| Compound | Symmetry | Theory | Result |
|---|---|---|---|
| Ca3Rh7Zn2 | R-3m | DFT (r2SCAN) | first-neighbor distance r(Rh–Zn) 2.55 Å; minimum Rh–Rh interatomic distance 2.61 Å; first-neighbor distance r(Ca–Rh) 3.03 Å; first-neighbor distance r(Ca–Zn) 3.09 Å |
| CaCu2GaF8 | C2/m | r²SCAN+U | first-neighbor distance r(Ga–F) 1.90 Å; first-neighbor distance r(Cu–F) 1.96 Å; first-neighbor distance r(Ca–F) 2.18 Å |
| Sb16Te3 | R-3m | r²SCAN+rVV10 | minimum Sb–Sb interatomic distance 2.92 Å; first-neighbor distance r(Sb–Te) 3.01 Å |
| NaLiPdF6 | P42nm | DFT (r2SCAN) | first-neighbor distance r(Pd–F) 1.92 Å; first-neighbor distance r(Li–F) 2.08 Å; first-neighbor distance r(Na–F) 2.18 Å |
| RbNa(NH2)2 | Pnma | r²SCAN+rVV10 | first-neighbor distance r(N–H) 1.02 Å; first-neighbor distance r(Na–N) 2.42 Å; first-neighbor distance r(Rb–N) 2.99 Å |
| BiGaSnO5 | C2/c | DFT (r2SCAN) | first-neighbor distance r(Ga–O) 1.83 Å; first-neighbor distance r(Sn–O) 2.00 Å; first-neighbor distance r(Bi–O) 2.24 Å |
| BaZnOSe | P63mc | DFT (r2SCAN) | first-neighbor distance r(Zn–O) 1.89 Å; first-neighbor distance r(Ba–O) 2.54 Å; first-neighbor distance r(Zn–Se) 2.56 Å |
| MnTi3S8 | R-3m | r²SCAN+rVV10 | first-neighbor distance r(Mn–S) 2.36 Å; first-neighbor distance r(Ti–S) 2.41 Å |
| Cs2DyTmSe4 | P2/m | r²SCAN+rVV10 | first-neighbor distance r(Tm–Se) 2.84 Å; first-neighbor distance r(Dy–Se) 2.87 Å; first-neighbor distance r(Cs–Se) 3.54 Å |
| WO2(SeO3) | Cc | DFT (r2SCAN) | first-neighbor distance r(Se–O) 1.65 Å; first-neighbor distance r(W–O) 1.70 Å |
| NaMnTiS3 | P-1 | DFT (r2SCAN) | first-neighbor distance r(Mn–S) 2.27 Å; first-neighbor distance r(Ti–S) 2.47 Å; first-neighbor distance r(Na–S) 2.86 Å |
| LiCuInF6 | P42nm | r²SCAN+U | first-neighbor distance r(Cu–F) 1.92 Å; first-neighbor distance r(Li–F) 1.97 Å; first-neighbor distance r(In–F) 2.04 Å |
| Hf3Cu2 | I4/mmm | DFT (r2SCAN) | minimum Cu–Cu interatomic distance 2.59 Å; first-neighbor distance r(Hf–Cu) 2.76 Å; minimum Hf–Hf interatomic distance 3.11 Å |
| La6Au5Ge | Immm | DFT (r2SCAN) | first-neighbor distance r(La–Au) 3.17 Å; first-neighbor distance r(La–Ge) 3.21 Å |
| Cs4RbNaAs2 | P-6m2 | r²SCAN+rVV10 | first-neighbor distance r(Na–As) 3.35 Å; first-neighbor distance r(Rb–As) 3.35 Å; minimum Cs–Cs interatomic distance 3.78 Å |
| Tl4Cu3F10 | I4/mmm | DFT (r2SCAN) | first-neighbor distance r(Cu–F) 1.90 Å; first-neighbor distance r(Tl–F) 2.83 Å |
| V3PdN | Pm-3m | DFT (r2SCAN) | first-neighbor distance r(V–N) 1.97 Å; first-neighbor distance r(V–Pd) 2.79 Å |
| Ag2MgSbS4 | I-4 | r²SCAN+rVV10 | first-neighbor distance r(Mg–S) 2.44 Å; first-neighbor distance r(Sb–S) 2.51 Å; first-neighbor distance r(Ag–S) 2.54 Å |
| La4Ni2InGe4 | C2/m | DFT (r2SCAN) | first-neighbor distance r(Ni–Ge) 2.42 Å; first-neighbor distance r(In–Ge) 3.02 Å; first-neighbor distance r(La–Ge) 3.09 Å |
| CuInS2 | Pnma | DFT (r2SCAN) | first-neighbor distance r(Cu–S) 2.20 Å; first-neighbor distance r(In–S) 2.59 Å |
| SiH2Se | Pnna | r²SCAN+rVV10 | first-neighbor distance r(Si–H) 1.48 Å; first-neighbor distance r(Si–Se) 2.28 Å |
| BaRhNp2S4 | Cmcm | DFT (r2SCAN) | first-neighbor distance r(Rh–S) 2.36 Å; first-neighbor distance r(Np–S) 2.73 Å; first-neighbor distance r(Ba–S) 3.08 Å |
| PaAmO4 | P4/mmm | DFT (r2SCAN) | first-neighbor distance r(Pa–O) 2.31 Å; first-neighbor distance r(Am–O) 2.41 Å |
| Mg2HfVO6 | P1 | r²SCAN+U | first-neighbor distance r(V–O) 1.78 Å; first-neighbor distance r(Hf–O) 1.99 Å; first-neighbor distance r(Mg–O) 2.00 Å |
| Ba3Au2Bi2 | C2/m | r²SCAN+rVV10 | minimum Au–Au interatomic distance 2.82 Å; first-neighbor distance r(Au–Bi) 3.07 Å; first-neighbor distance r(Ba–Au) 3.26 Å |
| KNaFe2Cl8 | C2/m | r²SCAN+U+rVV10 | first-neighbor distance r(Fe–Cl) 2.19 Å; first-neighbor distance r(Na–Cl) 2.73 Å; first-neighbor distance r(K–Cl) 3.14 Å |
| ZnIn2Sn | P4/mmm | DFT (r2SCAN) | first-neighbor distance r(Zn–In) 3.00 Å; minimum Sn–Sn interatomic distance 3.29 Å |
| Ni3Ga2Al | P4/mmm | DFT (r2SCAN) | first-neighbor distance r(Ni–Al) 2.48 Å; first-neighbor distance r(Ni–Ga) 2.49 Å |
| C12H9NO3 | P-1 | r²SCAN+rVV10 | first-neighbor distance r(H–O) 0.97 Å; first-neighbor distance r(C–H) 1.08 Å; minimum C–C interatomic distance 1.22 Å; first-neighbor distance r(O–N) 1.22 Å |
| Sc3BiPO | P21/m | DFT (r2SCAN) | first-neighbor distance r(Sc–O) 2.04 Å; first-neighbor distance r(Sc–P) 2.59 Å; first-neighbor distance r(Sc–Bi) 2.99 Å |
| Ba4In2F | I4/mmm | DFT (r2SCAN) | first-neighbor distance r(Ba–F) 2.74 Å; first-neighbor distance r(Ba–In) 3.49 Å |
| HgNpVI6 | P312 | r²SCAN+U+rVV10 | first-neighbor distance r(V–I) 2.86 Å; first-neighbor distance r(Np–I) 3.00 Å; first-neighbor distance r(Hg–I) 3.64 Å |